[r2SCAN+rVV10] hydrogenated amorphous silicon carbonitride (SiCN:H) with 39% H (modelled as Si36N22C28H54), reaction Si-N + H2O → Si-OH + H-N of one molecule with one Si-N bond, at one 1.75 Å bond picked for a low transition state, with the attacked Si bonded to 1 H and 3 N, and the leaving N to 3 Si at angles of 113° and 122° to the bond (remark: the glass is a bond-switching model; the highest of 2 saddles): calculated gap of the cell at Γ (at the transition state) = 4.00 eV